DFT results

At the PBEsol level, Ti4CuInC2 in P-6m2 shows a volume per atom of 14 Å³ per atom.